DFT results

Calculations on HI_ad → H_ad + I_ad on RhSi(011) (MnP-type, Si-terminated, axes b < a < c) with harmonic transition-state theory on r2SCAN+rVV10//rev-vdW-DF2 (remark: the same calculation in rev-vdW-DF2 missed its lab check on barriers; the saddle is mainly another motion than the bond's breaking) yield a log10 of the forward rate constant in s⁻¹ at 200 °C of 11.0, a log10 of the forward rate constant in s⁻¹ at 300 °C of 11.4, a log10 of the forward rate constant in s⁻¹ at 400 °C of 11.6, a log10 of the reverse reaction rate per site in s⁻¹ at unit coverages and 300 °C of 0.3 and a log10 of the probability of reaction per surface impingement from the gas at 300 °C of -0.1. With PBEsol, we obtain for Mg ad-cluster of 4 atoms on W(110) (lowest form found, unreacted with the surface) (remark: the same calculation in r2SCAN+rVV10 missed its lab check; the program warned about an electronic state) an E_(N−1) + E1 − EN (adsorbed clusters and isolated adatom) of 0.11 eV. Calculations on self-trapped holes (a peroxide at charge +2) in amorphous Ga-Zn oxide (Ga:Zn = 1:1) (on atoms within a few Å of an O site at the top of the valence band, originally bonded to Zn at 1.89 Å, Zn at 1.90 Å, Zn at 1.91 Å) with DD-PBE0 (remark: a learned potential made the glass; not checked against measurements, and a related check on crystals missed; a single hole may be bound too weakly; one site in one model; a lower form of another sort isn't counted) yield a correlation energy U including structural relaxation of -0.19 eV. With r2SCAN, we obtain for F on O's site in amorphous Ga2O3 (at an O site originally bonded to Ga at 1.86 Å, Ga at 1.86 Å, Ga at 1.89 Å) (remark: a learned potential made the glass; not checked against measurements; one site in one model; may include the glass's own relaxation) a trap depth Ec − Et (+1/-1) of -0.19 eV. With r2SCAN+rVV10, we obtain for an unsupported w-GaN(112̄0) film (P6_3mc, 10 cation layers) (with 1 H2O taken up on each face per 29 Å² cell) (remark: not checked against measurements) a polar displacement at the film center normalized to the bulk value (along the bulk polar direction) of 100 %, a magnitude of the in-plane cation off-centering relative to the anions at the slab center of 0.640 Å and an out-of-plane polar displacement of cations relative to anions at the film centre (magnitude) of 0.000 Å. With transition-state theory on rev-vdW-DF2//r2SCAN+rVV10, we obtain for the reaction OH* + Si(nBu)(OH)3 → C4H11O3Si* + H2O (Si(nBu)(OH)3 = butyltrihydroxysilane) on a-SiO₂ (4.1 OH/nm²) (1.45 nm² cell, gas at 10 Pa) (remark: this method missed its lab check on sticking probabilities; one patch of a glass that a learned potential made; the adsorbed and transition states count from slightly different forms of the surface; the reference surface relaxed to a lower form; the slab has a lower form; with estimated vibrations) a log10 of the net rate per site in s⁻¹ at 150 °C, ignoring competing reactions of -2.0, a log10 of the net rate per site in s⁻¹ at 250 °C, ignoring competing reactions of -2.2, a log10 of the net rate per site in s⁻¹ at 350 °C, ignoring competing reactions of -2.3 and a log10 of the net rate per site in s⁻¹ at 450 °C, ignoring competing reactions of -2.3. Calculations on a shorted MFM stack of VN(110)/o-Hf₀.₅Zr₀.₅O₂(001) (Pca21)/VN(110) (8 cation planes thick, ordered alloy, rock-salt VN strained to fit the film, single domain, polarization counted from cubic fluorite) with LDA on r2SCAN+rVV10 geometries (remark: the same calculation in r2SCAN+rVV10 missed its lab check; the electrode is strained by up to 6.4%; an electrode reconstructed; an interface reacted; includes any change in the interface's bonding) yield an electron barrier change ΔΦn upon polarization switching (away from the electrode minus toward it) of 0.29 eV. With rev-vdW-DF2, we obtain for Cp adsorbed on Mo(110) precovered with 10.7 O per nm² (1.12 nm² cell) (remark: the layer has a lower arrangement that the search missed) a closest C(ads)–Mo(surf) contact of 2.19 Å and a C–C bond length in the adsorbate of 1.46 Å.